Simulation summary

| compound | symmetry | functional | result |
|---|---|---|---|
| LiCr(PO4)F | P-1 | r2SCAN+U | effective density of valence states at 300 K 2.1e+20 per cm³; distance to the next valence band of its spin 0.24 eV; distance to the valence top of the other spin 0.97 eV |
| Sn2Pd5La2 | #123 | r²SCAN | interband ε2 (3 eV) 11; interband ε2 (5 eV) 6.9 |